Simulation summary

2H-GaS, nanosheet, 4 layers / revPBE+D3(BJ) / VBM depth below vacuum: 5.65 eV; vs experimental value: GaS (P63/mmc): ionisation energy 6.5 eV
In2CS (R3m), (11-20) face, 5.7 Å film / DFT-LDA / VBM depth below vacuum: 4.94 eV
cubic Mg2Si, (111) face, 14.6 Å film / HSE06@PBE / VBM depth below vacuum: 3.52 eV
monoclinic Ga2O3, (100) face, 11.9 Å film / PBE+D4 / VBM depth below vacuum: 7.02 eV
Mg2ZnO3 (Immm), (010) face, 8.6 Å film / PBE+D4 / VBM depth below vacuum: 5.03 eV
ilmenite-type MgSnO3, (0001) face, 13.9 Å film / DFT-LDA / VBM depth below vacuum: 6.30 eV
ScCu2GaO4 (P-3m1), (11-20) face, 4.6 Å film / DFT-LDA / VBM depth below vacuum: 4.73 eV
Al4GeO8 (C2/m), (001) surface, 7.6 Å film / LAK / VBM depth below vacuum: 6.90 eV
powellite (CaMoO4), (001) face, 11.6 Å film / MS2 / VBM depth below vacuum: 7.65 eV
CdBiO2Cl (P21/m), nanosheet, 2 layers / PBE+D3(BJ) / VBM depth below vacuum: 7.07 eV
ScInN2 (R-3m), (11-20) face, 6.5 Å film / DFT-LDA / VBM depth below vacuum: 4.67 eV
1T-SnS2, nanosheet, 5 layers / HSE06@PBE / VBM depth below vacuum: 7.20 eV; vs experimental value: SnS2 (P-3m1): ionisation energy 6.54 eV